- aqueous conversion of [Sc(OH)4(H2O)2]⁻ (distorted octahedral, singlet) to [Sc(OH)4]⁻ (tetrahedral, singlet), reaction balanced with liquid water: r2SCAN-D4/SMD//B3LYP-D4 with no outer waters (remark: not checked against measurements) standard Gibbs energy change at 25 °C -10.6 kJ/mol
- amorphous In-Ga-Zn oxide (In:Ga:Zn = 2:1:1), O atom (bonded to 1 In, 1 Ga and 2 Zn; 2.62 Å from the defect) at an O vacancy (charge +2; the missing O was bonded to 2 In and 2 Ga; nearest metals In at 2.2 Å, In at 2.5 Å, Ga at 2.5 Å, Ga at 2.6 Å and In at 3.0 Å): HSE06 on r2SCAN geometries (remark: such values missed their lab check; a learned potential made the glass; includes a lasting rearrangement of the glass) quadrupole coupling C_Q of ¹⁷O -3.21 MHz
- gaseous Se(SiMe3)F, name: fluoro(trimethylsilyl)selenium: binary-encounter-Bethe (BEB) theory on Hartree-Fock orbitals with an ωB97M-V threshold (remark: not checked against measurements) total electron-impact ionization cross section at 70 eV 16.2 Å², total electron-impact ionization cross section at 100 eV 15.7 Å², total electron-impact ionization cross section at 200 eV 12.4 Å², total electron-impact ionization cross section at 500 eV 7.23 Å², total electron-impact ionization cross section at 1000 eV 4.38 Å²
- orthorhombic Ni2Si [#62], substitutional copper impurity at the silicon site (Cu_Si): DFT-r2SCAN relaxation volume (192-site supercell) 0.3 Å³, distance from the defect atom to the nearest Ni atom 2.37 Å, displacement of the Cu defect atom from the center of its site 0.11 Å, Bader charge of the Cu defect atom 0.02 e